Simulation summary

Calculations on NiSi₃P₄ (100) with a CuBS₂ (101) overlayer with r2SCAN+rVV10 yield a shortest interatomic distance across the interface of 2.15 Å and an interface dipole (ID) of -0.455 eV.